Calculated properties

rev-vdW-DF2 gives the band of the bend of GeH bonded to three Si (2 modes per cell) at the reacting site after the step SiH3CH3(g) → SiH2CH3* + H* (at neighbouring atoms of two dimers in one row (bare Ge and bare Ge)) on clean 2×1-reconstructed Si(001) surface (2.4 nm² cell) (remark: the product may have lower forms) an ω$_{harm}$ (intensity-weighted mean) of 544 cm-1.
r²SCAN predicts that an O vacancy with added H near the interface of orthorhombic Hf0.5Zr0.5O2(100) on amorphous SiO2 (0.3 Å into the orthorhombic Hf0.5Zr0.5O2 from interface 1) (remark: one site in one model; the passivant doesn't stay bonded at the defect; includes a wider rearrangement of the stack; its depth differs with its charge; not checked against measurements) has a binding energy (positive if bound) relative to interstitial H 2.8 Å into the amorphous SiO2 (Fermi level at the VBM of orthorhombic Hf0.5Zr0.5O2) of 0.72 eV and a binding energy (positive if bound) relative to interstitial H 2.8 Å into the amorphous SiO2 (Fermi level at mid-gap of orthorhombic Hf0.5Zr0.5O2) of 0.72 eV.